vdW-DF2 run on InGa3As2Sb2 (R3m) finished: volume = 31.3 Å³/atom
DD-r²SCANH run on Sr2CAs2ClBr (Cm) finished: calculated smallest direct gap = 2.600 eV
HSE12s run on NaBO2 (I-42d) finished: calculated band gap = 8.56 eV
PBEsol run on InGa4P3Sb2 (R3m) finished: shear modulus (Hill average) = 35.57 GPa, Young's modulus (Hill average) = 90.00 GPa, elastic constant C11 = 114.2 GPa, elastic constant C12 = 41.27 GPa, elastic constant C13 = 33.24 GPa, elastic constant C33 = 131.3 GPa
PBEsol run on Ba3MoO6 (C2/m), (010) in-plane biaxial strain of +1% finished: lowest optical phonon at the zone centre (negative if imaginary) = 68.46 cm⁻¹, mean electronic relative permittivity = 4.930, long-wavelength refractive index (mean over directions) = 2.220
PET-MAD-S 1.6 (machine-learned potential) run on GaSb4As5 (Cm) finished: lowest optical phonon at the zone centre (negative if imaginary) = 21.15 cm⁻¹
PBEsol run on K2Cd2OSe2 (C2/m), (010) in-plane biaxial strain of +1.5% finished: lowest optical phonon at the zone centre (negative if imaginary) = 60.46 cm⁻¹
LDA run on ordered ZnSe0.5Te0.5 (R-3m) finished: density of states within about 0.2 eV of the Fermi level = 0.336 states/eV per atom, mean Fermi velocity = 6.362 10⁵ m/s